First-principles data

Task: estimate the PBEsol result for the (100) surface of TiFe2Co5 (space group I4/mmm) (9.6 Å film) (remark: doubtful).
Answer: calculated bandgap energy 0.0 eV